DFT results

When unstrained MgTe (phase not stated) is measured, the zone-centre TO phonon is 235 cm⁻¹ (300 K, Raman spectroscopy). Calculations on zinc-blende MgTe (-1% uniaxial strain along [110]) with DFT-PBEsol (remark: without LO-TO splitting) yield a top optical phonon of 241 cm-1.
With DFT (LDA), we obtain for ordered Ga$_{0.4}$Al$_{0.6}$As [Imm2, #44] a volume of 22.4 Å³/atom.
Calculations on barium scandium bismuth oxide (Ba$_{2}$ScBiO$_{6}$) [R$\bar{3}$, #148] with DFT-HSE06 (remark: doubtful; without LO-TO splitting) yield a top optical phonon of 733 cm-1.
Calculations on Hf2ZrS2Se2Te2 [C2/m] with rVV10 yield a density of states within about 0.4 eV of the Fermi level of 0.207 states/eV per atom, a shear modulus (Hill average) of 19.68 GPa, a Young's modulus (Hill average) of 48.54 GPa, a highest zone-centre vibration of the computed cell of 302.8 cm⁻¹, an energy of mixing from Hf3S2Se2Te2 and Zr3S2Se2Te2 in the C2/m structure of -6.809 meV/atom and a Poisson's ratio (Hill average) of 0.233.
With DFT-PBEsol, we obtain for titanium aluminum carbide (Ti$_{2}$AlC) [R3m, #160] a density of states within about 0.2 eV of the Fermi level of 0.352 states/eV per atom, a mean Fermi velocity of 4.129 10⁵ m/s, a Drude plasma energy (mean over directions) of 3.541 eV, a Drude plasma energy (in the basal plane) of 4.205 eV, a Drude plasma energy (along c) of 1.500 eV and a resistivity times mean free path, ρλ (mean over directions) of 18.39 10⁻¹⁶ Ω m².
With DFT (LDA), we obtain for ordered Al$_{0.75}$Ga$_{0.25}$O [C2, #5] a hole mass (harmonic mean over directions) of 1.122 m_e.
In the lab, unstrained Co2Si (Pnma) shows a band gap of 0 eV (metallic, no gap). With OFR2, we obtain for cobalt silicide (Co$_{2}$Si) [Fm$\bar{3}$m, #225] (+2% biaxial strain in the (001) plane) a calculated band gap of 0.00 eV.
Calculations on intermetallic CaCuGaAl$_{2}$ [I4mm, #107] with DFT-PBEsol yield a phonon-limited resistivity at 300 K of 9.1 μΩ cm.
Calculations on ordered TiS0.5Se0.5Te [P3m1, No. 156] with DFT-HSE06 yield a calculated band gap of 0.00 eV.
With PET-OMAD-S (machine-learned potential), we obtain for intermetallic MgSc$_{2}$In [Cmcm, #63] a lowest optical phonon at the zone centre (negative if imaginary) of 55.87 cm⁻¹.
Calculations on Cd$_{2}$SnPbPAs$_{3}$ [P1, #1] with DFT-PBEsol yield a calculated band gap of 0.00 eV.
With HISS, we obtain for In$_{3}$Al$_{2}$N$_{3}$As$_{2}$ [R3m, #160] (at 1.5 GPa) a volume of 17.3 Å³/atom.
With optB88-vdW, we obtain for intermetallic Ca$_{4}$AgZn [P4/mmm, #123] an energy of formation of -0.24 eV/atom.
With DFT-PBEsol, we obtain for intermetallic Mo$_{3}$Sn [P4/mmm, #123] a resistivity times mean free path, ρλ (in the basal plane) of 6.928 10⁻¹⁶ Ω m² and a resistivity times mean free path, ρλ (along c) of 6.446 10⁻¹⁶ Ω m².
With DFT-HSE06, we obtain for intermetallic Ti$_{4}$IrAg [P4/mmm, #123] an elastic constant C33 of 178.6 GPa, an elastic constant C44 of 100.4 GPa, a Poisson's ratio (Hill average) of 0.263, a longitudinal speed of sound in a polycrystal of 5.592 km/s, a transverse speed of sound in a polycrystal of 3.169 km/s and an elastic Debye temperature of 414.1 K.
Calculations on InScCu2O2Te2 [P4mm] (at 5 GPa) with DFT-HSE06 yield a density of states within about 0.2 eV of the Fermi level of 0.188 states/eV per atom.